First-principles data

formula; space group; case; theory; remark; hole conductivity effective mass (directional harmonic mean) [m_0]
InB2N2Sb; Cm; -; GGA-PBEsol; doubtful: the gap is so narrow that the bands may be inverted; 0.144
InGa2Al3Sb6; Pm; -; LDA; -; 0.082
ordered Sn0.25Ge0.5Si0.25O2; P3m1; -; GGA-PBEsol; -; 2.800
Ga6PAs5; P3m1; at the lattice parameters of Al6PAs5; GGA-PBEsol; -; 0.082
hexagonal BN; -; +1.5% uniaxial deformation along [0001]; rev-vdW-DF2; doubtful; 1.150
TiWO5; Cc; -; PBE+U; -; 3.334
ScAlO3; R-3c; -; GGA-PBEsol; -; 0.920
HfZrSi2O8; Amm2; -; r²SCAN; -; 1.493